Task: estimate the r2SCAN on r2SCAN+rVV10 geometries result for one Ar atom in borophosphosilicate glass with three B and two P to 14 Si (modelled as Si28B6P4O75) (remark: not checked against measurements; the glass is a bond-switching model).
Answer: solution energy at the lowest site (from the free gas, negative if bound, median over 5 cells) -0.03 eV

Q: What does r2SCAN on r2SCAN+rVV10 geometries give for one CH4 molecule in amorphous SiO2 of low density (remark: not checked against measurements; the glass is a bond-switching model)?
A: The solution energy at the lowest site (from the free gas, negative if bound, median over 5 cells) is -0.09 eV.